First-principles data

When Mg2NbIr3 (space group Cmmm) is calculated with r2SCAN, the imaginary part of the dielectric constant due to interband transitions at 0.5 eV is 62, the imaginary part of the dielectric constant due to interband transitions at 0.75 eV is 42, the imaginary part of the dielectric constant due to interband transitions at 1 eV is 38, the imaginary part of the dielectric constant due to interband transitions at 1.25 eV is 32, the imaginary part of the dielectric constant due to interband transitions at 1.5 eV is 27 and the imaginary part of the dielectric constant due to interband transitions at 2 eV is 20.

We ran r2SCAN shifted to the HSE06 gap on BiP5O14 (space group Pnma) and found that its RI at 589 nm (along a) is 1.68, its real part of the refractive index for E ∥ b at 589 nm is 1.68 and its n (E ∥ c, λ = 589 nm) is 1.69.

We ran r2SCAN on HfTi2PtN (space group P4/mmm) and found that its Ti quadrupolar coupling constant C_Q (absolute value) is 51.0 MHz, its highest ν_NQR(Ti) is 10.9 MHz, its nitrogen electric field gradient (V_zz) is 0.25 ×10²¹ V/m², its N-site field-gradient asymmetry parameter is 0.00, its N quadrupolar coupling constant C_Q (absolute value) is 0.126 MHz and its highest ν_NQR(N) is 0.094 MHz.

When Sr2Rh3As2 (space group C2/m) is calculated with r2SCAN, the elastic constant C46 is -1.8 GPa.